DFT results

| formula | case | theory | remark | result |
|---|---|---|---|---|
| Si2N2O glass | reaction Si-N + H2O → Si-OH + H-N of one molecule with one Si-N bond, one bond chosen for a low-lying TS, d(Si–N) = 1.88 Å, ∠Si–N–Si = 89° and 156° from this bond, 4 N on the attacked Si, 3 Si on the leaving N | transition-state theory on r²SCAN+rVV10 | not checked against measurements; a learned potential made the glass; other bonds change too; rough, as the saddle's unstable mode wasn't resolved; no tunnelling or back reaction | log₁₀ A (pre-exponential factor A in s⁻¹, with zero-point correction, 900 °C) 12.9 |
| carbon-bridged OSG (SiCOH) with bridging CH2:O = 1:3 (model Si32C16O48H32) | reaction Si-O + HBr → Si-Br + H-O of one molecule with one Si-O bond, representative scissile bond of 1.6 Å, attacked Si center 4-fold coordinated by O, departing O 2-fold by Si with a bond angle of 158° | transition-state theory on r²SCAN+rVV10 | not checked against measurements; the glass is a bond-switching model; the attacked bond doesn't fully break; no tunnelling or back reaction | log₁₀ A (pre-exponential factor A in s⁻¹, with zero-point correction, 25 °C) 11.0; log10(k/s⁻¹) at 400 °C, with the molecule already next to the bond -3.4; reaction rate per bond at 400 °C in equilibrium with a gas reservoir at 1 bar (log10 of the value in s⁻¹) -7.7; log₁₀ A (pre-exponential factor A in s⁻¹, with zero-point correction, 400 °C) 11.7; log10(k/s⁻¹) at 900 °C, with the molecule already next to the bond 3.3; reaction rate per bond at 900 °C in equilibrium with a gas reservoir at 1 bar (log10 of the value in s⁻¹) -1.9 |
| hydrogenated amorphous silicon nitride (SiN:H) with 20% H (modelled as Si44N62H26) | reaction Si-H + HBr → Si-Br + H2 of one molecule with one Si-H bond, at one 1.48 Å bond picked as typical, with the attacked Si bonded to 1 H and 3 N, and the leaving H to 1 Si | transition-state theory on r²SCAN+rVV10 | not checked against measurements; the glass is a bond-switching model; no tunnelling or back reaction | log₁₀ A (pre-exponential factor A in s⁻¹, with zero-point correction, 25 °C) 12.6; log10(k/s⁻¹) at 400 °C, with the molecule already next to the bond 2.3; reaction rate per bond at 400 °C in equilibrium with a gas reservoir at 1 bar (log10 of the value in s⁻¹) -8.5; log₁₀ A (pre-exponential factor A in s⁻¹, with zero-point correction, 400 °C) 12.5; log10(k/s⁻¹) at 900 °C, with the molecule already next to the bond 6.7; reaction rate per bond at 900 °C in equilibrium with a gas reservoir at 1 bar (log10 of the value in s⁻¹) -2.6 |
| hydrogenated amorphous silicon carbide (SiC:H) with 42% H (modelled as Si40C44H60) | reaction Si-CH3 + HCl → Si-Cl + CH4 of one molecule with one Si-CH3 bond, at one 1.87 Å bond picked for a low transition state, with the attacked Si bonded to 1 H and 3 C, and the leaving C to 3 H and 1 Si at angles of 107°, 112° and 114° to the bond | transition-state theory on r²SCAN+rVV10 | not checked against measurements; the glass is a bond-switching model; no tunnelling or back reaction | log₁₀ A (pre-exponential factor A in s⁻¹, with zero-point correction, 25 °C) 12.3; log10(k/s⁻¹) at 400 °C, with the molecule already next to the bond 5.5; reaction rate per bond at 400 °C in equilibrium with a gas reservoir at 1 bar (log10 of the value in s⁻¹) -1.1; log₁₀ A (pre-exponential factor A in s⁻¹, with zero-point correction, 400 °C) 12.7; log10(k/s⁻¹) at 900 °C, with the molecule already next to the bond 8.7; reaction rate per bond at 900 °C in equilibrium with a gas reservoir at 1 bar (log10 of the value in s⁻¹) 2.3 |